{"formula": "La3SeS2", "sg": "P-3m1", "case": "neutral S vacancy, 24-atom cell", "xc": "r2SCAN", "near-Fermi-level density of states (DOS, window half-width ≈ 0.4 eV) [states/eV per atom]": 0.582}
{"formula": "YZrMo4", "sg": "F-43m", "case": "Hf atom occupying a Zr lattice site, substituted fraction x = 1/4", "xc": "vdW-DF-cx", "near-Fermi-level density of states (DOS, window half-width ≈ 0.4 eV) [states/eV per atom]": 0.900}
{"formula": "Sn2PtS6", "sg": "C2/m", "xc": "HSE06+D3", "calculated direct band gap [eV]": 2.490}
{"formula": "ZrTa2", "sg": "P63/mmc", "case": "Ti atom occupying a Ta lattice site (6-fold site), substituted fraction x = 1/24", "xc": "r2SCAN+D3(BJ)", "remark": "doubtful: it includes the strain energy of another functional's geometry", "substitution energy [eV]": 0.3}